Simulation summary

compound, symmetry, theory, result, experiment
Mo, -, DFT-PBEsol, elastic stiffness coefficient c44 105.8 GPa; Hill-averaged Poisson ratio 0.305; longitudinal wave velocity of the polycrystalline aggregate 6.553 km/s; transverse elastic wave velocity in the polycrystal 3.468 km/s; Debye temperature from elastic constants 464.4 K, "C44 = 111 GPa (single crystal, 298 K), Poisson's ratio = 0.3 (bcc, 298 K), longitudinal speed of sound = 6250 m/s (bcc), transverse speed of sound = 3.35 km/s (bcc), Debye temperature = 450 K (low-temperature value)"
Al3As2Sb, "I-4m2, no. 119", PET-OMAD-S (machine-learned potential), elastic stiffness coefficient c44 42.66 GPa, -